Calculated properties

[DFT-r2SCAN] strontium nickel palladium antimonide (Sr2NiPd3Sb4) (P-4m2, No. 115): field gradient Vzz (Sr) = 1.30 ×10²¹ V/m², field gradient's asymmetry (Sr) = 0.13, quadrupole coupling size (Sr) = 9.59 MHz, highest NQR line (Sr) = 1.60 MHz, field gradient Vzz (Ni) = -1.03 ×10²¹ V/m², field gradient's asymmetry (Ni) = 0.00
[r2SCAN+U] barium iron rhenium oxide (Ba2FeReO6) (I4/mmm, No. 139): interband ε2 (3 eV) = 1.1, interband ε2 (5 eV) = 2.4
[DFT-r2SCAN] BaCuAl (P213): colour CIELAB (L*) = 82, colour CIELAB (a*) = -4, colour CIELAB (b*) = 8, colour CIELAB (C*) = 9
[DFT-r2SCAN] calcium zirconium phosphide (CaZrP) (P4/nmm, No. 129): colour CIELAB (L*) = 64, colour CIELAB (a*) = 4, colour CIELAB (b*) = -1, colour CIELAB (C*) = 4
[r2SCAN + SOC] Cs2Li2CdCl6 (C2/m): valence spin splitting = 0.00 meV, valence spin splitting coefficient α = 0.00 eV Å, conduction spin splitting = 0.00 meV, conduction spin splitting coefficient α = 0.00 eV Å
[DFT-r2SCAN] GdNiSb (F-43m): distance to the next valence band of its spin = 0.00 eV
[r2SCAN+rVV10] CaLaAgTe2Se (Cmcm): energy above hull = 99 meV/atom, cohesive energy = 4.39 eV/atom, density = 5.91 g/cm³, formation energy with spin-orbit coupling = -1.496 eV/atom
[DFT-r2SCAN] K3SmSi2O7 (P63/mcm, No. 193) (remark: 4f levels left out): energy above hull = 0.0 meV/atom, density = 3.46 g/cm³
[DFT-r2SCAN] Ba2Zn2As2O (P63/mmc, No. 194): electron mass (in the ab plane) = 0.063 m_e, electron mass (along c) = 0.32 m_e
[DFT-r2SCAN] YAuGa5 intermetallic (P4/mmm, No. 123): nearest neighbours (Au–Ga) = 2.64 Å, nearest neighbours (Ga–Ga) = 2.89 Å, nearest neighbours (Y–Ga) = 2.98 Å
[r2SCAN+rVV10] Ba2GaBiSb (Pmmn): electrons per atom (filled shells, Ba 5p) = 6.0, band centre from the Fermi level (filled shells, Ba 5p) = -14.12 eV, electrons per atom (filled shells, Ga 4s) = 1.4, band centre from the Fermi level (filled shells, Ga 4s) = -6.41 eV, electrons per atom (filled shells, Ga 4p) = 2.2, electrons per atom (filled shells, Bi 6s) = 1.7
[DFT-r2SCAN] LaAg5S4 (C2/m): nearest neighbours (Ag–S) = 2.45 Å, nearest neighbours (La–S) = 2.88 Å